DFT results

Calculations on Ca on Hf's site next to a vacancy of O in monoclinic HfO2 [P21/c] (on the O site with 3 Hf neighbours at a mean 2.08 Å, net spin 0 μB at charge 0 and 1 μB at charge -1, in a metastable form at charge -1) with HISS (remark: such barriers missed their lab check, and real ones can be far lower) yield a non-radiative electron-capture barrier by Marcus theory, starting from charge state 0 of 0.00 eV.

With DFT (r2SCAN), we obtain for the complex formed by an Al-on-Ga substitution and a missing N atom (AlGa–VN) in wurtzite GaN [P6_3mc, No. 186] (total spin moment of 0 μB in the +3 charge state and 1 μB in the +2 charge state) (remark: one charge is never the lowest (negative U); the pair isn't bound at some charges; such barriers missed their lab check, and real ones can be far lower) a non-radiative electron-capture barrier by Marcus theory, starting from charge state +3 of 0.59 eV, a classical hole capture barrier at charge +2 from the configuration coordinate diagram of 0.22 eV and an activation barrier for capture of a hole at charge +2, Marcus model of 0.21 eV.

With DD-r2SCAN, we obtain for the complex formed by a F-on-O substitution and a missing O atom (FO–VO) in alpha-quartz O2Si (total spin moment of 0 μB in the +1 charge state and 1 μB in the 0 charge state) (remark: one vibration describes it poorly; other motions may carry the capture; such barriers missed their lab check, and real ones can be far lower) a non-radiative electron-capture barrier by Marcus theory, starting from charge state +1 of 0.22 eV.